Simulation summary

## Sr₂Mg₃AgSn₄ (P-4m2)
r2SCAN meta-GGA results
main component Vzz of the EFG tensor at Sr: 2.85 ×10²¹ V/m²
quadrupole asymmetry parameter for strontium: 0.04
magnitude of e²qQ/h at the Sr site: 21.0 MHz
highest Sr NQR frequency: 3.50 MHz
main component Vzz of the EFG tensor at Ag: -1.04 ×10²¹ V/m²
quadrupole asymmetry parameter for silver: 0.00

## LaYTeO₆ (P-31c)
r2SCAN meta-GGA results
main component Vzz of the EFG tensor at Te: 1.58 ×10²¹ V/m²
quadrupole asymmetry parameter for tellurium: 0.00
main component Vzz of the EFG tensor at O: 10.7 ×10²¹ V/m²
quadrupole asymmetry parameter for oxygen: 0.13
magnitude of e²qQ/h at the O site: 6.60 MHz
highest O NQR frequency: 1.97 MHz